Simulation summary

compound	symmetry	system	method	remark	result
SnGe	Cmc2$_1$	-	PBEsol	-	energy of formation 0.26 eV/atom
RbZnP	P4/nmm	-	PBEsol	-	mean lattice thermal conductivity at 300 K 3.629 W/(m K); lattice thermal conductivity across the c axis at 300 K 4.702 W/(m K); lattice thermal conductivity along the c axis at 300 K 1.481 W/(m K); mean lattice thermal conductivity at 300 K with a single isotope of each element 3.689 W/(m K)
MoRu3RhAl3	Amm2	-	HSE06	-	density of states within about 0.2 eV of the Fermi level 0.066 states/eV per atom
WV	Amm2	lattice parameters set to TiW values	LDA	doubtful	density of states within about 0.2 eV of the Fermi level 1.094 states/eV per atom
InRuBa$_2$O$_6$	Fm$\bar{3}$m	(111) plane strained biaxially by +1%	HSE06	not the ground state; without LO-TO splitting	top optical phonon 770 cm-1
wurtzite CdS	P63mc	-1% uniaxial strain along [1-100]	PBEsol	-	energy relative to the unstrained cell 0.445 meV/atom; uniaxial stress, positive in tension -0.487 GPa
Cd2Zn3S3Se2	Imm2	+3% biaxial strain in the (010) plane	LDA	-	volume 22.9 Å³/atom
PbCdC$_4$N$_4$S$_4$	C2	-	PBEsol	-	mean electron mass 1.16 m_e
BaCaIn2Al2Te8	P422	-	r2SCAN+D4	-	volume 35.2 Å³/atom
BiCuO4	Cmmm	+1% biaxial strain in the (001) plane, other dimensions held	SCAN	-	calculated band gap 0.00 eV
ZnInAlO4	Imma	-	PBEsol	-	energy of formation -2.07 eV/atom
PdInNiSn2	P3m1	on the lattice of PdAuNiSn2	r2SCAN	without LO-TO splitting	top optical phonon 188 cm-1
Bi$_3$ScAs$_4$O$_{16}$	P2	-	r2SCAN	-	energy of formation -1.65 eV/atom
AuTiSc$_2$C	P4/mmm	under 4 GPa pressure	PBEsol	-	calculated band gap 0.00 eV
Ag$_3$Pt	Pm$\bar{3}$m	-	rev-vdW-DF2	-	density of states within about 0.2 eV of the Fermi level 0.333 states/eV per atom; mean Fermi velocity 8.575 10⁵ m/s
NiZnGa	P42/mmc	-	SevenNet-0 (machine-learned potential)	-	shear modulus (Hill average) 31.36 GPa; Young's modulus (Hill average) 86.00 GPa; elastic constant C11 174.0 GPa; elastic constant C12 59.09 GPa; elastic constant C13 92.24 GPa; elastic constant C33 167.7 GPa
MgSrBaB$_2$S$_6$	Cm	(100) plane strained biaxially by +2%	PBEsol	-	volume 21.7 Å³/atom
Y2SnSe4	C2/m	-	PET-OMAD-S (machine-learned potential)	-	volume 28.7 Å³/atom
KNaI2Cl4	P-1	-	r2SCAN	-	density 2.798 g/cm³; mean distance to the nearest neighbour 2.672 Å; lattice constant a 4.438 Å; lattice constant b 7.753 Å; lattice constant c 8.515 Å; mean distance from K to its 6 nearest neighbours 3.169 Å
Al$_4$N$_3$P	P3m1	under 9 GPa pressure	HSE06	-	lowest optical phonon at the zone centre (negative if imaginary) 99.84 cm⁻¹
GaZnCoIr	F$\bar{4}$3m	-	MACE-MPA-0 (machine-learned potential)	without LO-TO splitting	top optical phonon 201 cm-1
KNaCaSn	F-43m	-	RPA@r2SCAN	-	energy of formation -0.32 eV/atom
AlGaB$_2$N$_4$	Amm2	(001) plane strained biaxially by -0.8%	r2SCAN	-	lattice constant a 2.790 Å; lattice constant b 5.576 Å; lattice constant c 8.389 Å; density 4.437 g/cm³; mean distance to the nearest neighbour 1.689 Å; shortest distance from Al to its first shell of neighbours 1.842 Å
GaRuZn	Pmmm	-	SOGGA	without LO-TO splitting	top optical phonon 312 cm-1